{"formula": "Sc2TiZn3", "sg": "P4/mmm", "case": "(110) surface, 4.6 Å film", "xc": "r2SCAN", "WF [eV]": 4.00}
{"formula": "Ba3Ag4Sn2", "sg": "C2/m", "case": "(010) surface, 4.8 Å film", "xc": "HISS", "WF [eV]": 2.76}
{"formula": "trigonal SnGeTe3", "sg": "P-31m", "case": "nanosheet, 2 layers", "xc": "BEEF-vdW", "WF [eV]": 5.19}
{"formula": "SrMgAg5", "case": "(100)-cut slab, about 7 Å thick, with Cu for the outermost Ag", "xc": "r2SCAN", "WF [eV]": 3.94}
{"formula": "AuCu5", "sg": "P-62m", "case": "(10-10) surface, 15.6 Å film", "xc": "PBEsol", "WF [eV]": 4.53}
{"formula": "monoclinic Ti5V3C2N2", "sg": "Cm", "case": "(010) slab, 10.2 Å film", "xc": "LDA", "WF [eV]": 3.12}
{"formula": "monoclinic BaRu2O8", "sg": "C2/m", "case": "(110) slab, 9.4 Å film", "xc": "PBEsol", "WF [eV]": 5.64}
{"formula": "LaAuAs", "case": "(11-20)-cut slab, about 9 Å thick (on the ordered crystal's own axes), with Cu for the outermost Au", "xc": "PBEsol", "WF [eV]": 3.37}